DFT results

## CaHgBr2 (R-3m)
MS-PBEl results
remark: doubtful: it relaxed to a cell whose proportions differ from the given one's by over 8%
formation energy: -1.6 eV/atom

## Cd4Br3Cl5 (Pm, No. 6)
PET-OMAD-S+D3(BJ) (machine-learned potential) results
formation energy: -1.1 eV/atom